According to HSE06@PBE, orthorhombic tantalum niobium oxide TaNbO5 (space group #31) (+3% uniaxial strain along [001]) has a calculated band gap Eg of 4.03 eV.

At the PBE level, monoclinic GeN8Si4Sn (space group #6) (-1.2% uniaxial strain along [100]) shows a calculated band gap Eg of 2.68 eV.

At the r2SCAN level, monoclinic ordered W0.5Mo0.5O3 (space group #4) (+2.4% biaxial strain in the (001) plane, other dimensions held) shows a calculated band gap Eg of 1.45 eV.

According to HSE06@PBE, monoclinic Ge2Pb2Se3Te (space group #6) has a calculated band gap Eg of 0.56 eV.